DFT results

## free-standing (101) slab of tetragonal (P42/nmc) ZrO2 with 6 cation layers, indexed on a 3.6 × 3.6 × 5.2 Å cell, with 2 H2O taken up on each face, doped with 1 Sr for Zr and 1 O vacancy per 45 Å² cell, dopants in the second cation layer
LDA on r²SCAN+rVV10 geometries results
remark: not checked against measurements; includes a lasting rearrangement of the host; sensitive to the arrangement of H
change in the vacuum level difference across the slab relative to the undoped slab (surface closer to the dopants minus surface farther away): -0.70 eV

## free-standing (101) slab of tetragonal (P42/nmc) HfO2 with 6 cation layers, indexed on a 3.6 × 3.6 × 5.2 Å cell, with 2 H2O taken up on each face, doped with 1 La for Hf and 1 interstitial H per 45 Å² cell, dopants in the middle layers
LDA on r²SCAN+rVV10 geometries results
remark: not checked against measurements; sensitive to the arrangement of H; its sign can depend on which middle layer the dopants took
doping-induced change in the vacuum-level step (face with the higher undoped vacuum level minus face with the lower): 0.70 eV

## freestanding Hf0.5Zr0.5O2 membrane with (100) faces and 6 cation layers, derived from the polar oIII polymorph (Pca2_1), polarization along c, Hf and Zr in alternating planes, 1×2 cell, clean surfaces, 1 Mg substituting for Hf and 1 O vacancy per 51 Å² cell, dopants in the central layers
LDA on r²SCAN+rVV10 geometries results
remark: not checked against measurements; the doped film is only metastable; includes a rearrangement of a face; its sign can depend on which middle layer the dopants took
doping-induced change in the vacuum-level step (face with the higher undoped vacuum level minus face with the lower): -0.22 eV

## freestanding Hf0.5Zr0.5O2 membrane with (111) faces and 6 cation layers, derived from the polar oIII polymorph (Pca2_1), polar axis c, Hf and Zr in alternate planes, with 1 × (OH⁻ added on the positive face and H⁺ added on the negative face), doped with 2 La for Hf and 1 O vacancy per 45 Å² cell, dopants in the outermost cation layer at the polarization's negative face
r²SCAN+rVV10 results
remark: not checked against measurements; sensitive to the arrangement of H
ΔE_vac(doped) − ΔE_vac(undoped) with ΔE_vac taken as positive minus negative polar face: 0.60 eV

## wurtzite GaN (0001) slab model (space group P63mc, 7 cation layers, no substrate), 2×2 supercell, 3 × (OH⁻ on the +P face, H⁺ on the −P face), 1 Sc_Ga per 35 Å² cell in the outermost −P cation layer
PBEsol on r²SCAN+rVV10 geometries results
remark: not checked against measurements; sensitive to the arrangement of H
ΔE_vac(doped) − ΔE_vac(undoped) with ΔE_vac taken as positive minus negative polar face: -0.06 eV

## wurtzite GaN (0001) slab model (space group P63mc, 7 cation layers, no substrate), p(2×2), +P face capped with 3 OH⁻ and −P face with 3 H⁺, 1 In on Ga sites per 35 Å², dopants in the central layers
LDA on r²SCAN+rVV10 geometries results
remark: not checked against measurements; sensitive to the arrangement of H; its sign can depend on which middle layer the dopants took
ΔE_vac(doped) − ΔE_vac(undoped) with ΔE_vac taken as positive minus negative polar face: -0.10 eV

## freestanding HfO2 membrane with (001) faces and 6 cation layers, derived from the polar oIII polymorph (Pca2_1), Ps ∥ c, 1×2, 2 OH⁻ added on the face the polarization points toward and 2 H⁺ on the opposite face, 1 Ta for Hf with 1 N for O per 52 Å² cell, dopants in the first cation layer at the face the polarization points away from
LDA on r²SCAN+rVV10 geometries results
remark: not checked against measurements; sensitive to the arrangement of H
ΔE_vac(doped) − ΔE_vac(undoped) with ΔE_vac taken as positive minus negative polar face: -1.14 eV

## freestanding ZrO2 membrane with (001) faces and 6 cation layers, derived from the polar oIII polymorph (Pca2_1), c polar, 53 Å² 1×2 cell, 2 × (OH⁻ on the P+ surface, H⁺ on the P− surface), 1 Ba replacing Zr in the outermost cation layer at P+, 1 oxygen vacancy per cell
r²SCAN+rVV10 results
remark: not checked against measurements; includes a lasting rearrangement of the host; sensitive to the arrangement of H
ΔE_vac(doped) − ΔE_vac(undoped) with ΔE_vac taken as positive minus negative polar face: 0.29 eV